Compound	Symmetry	Method	Formation energy from the elements [eV atom⁻¹]
orthorhombic Al3 Ge1 Zr2	Pmm2	N12	-0.46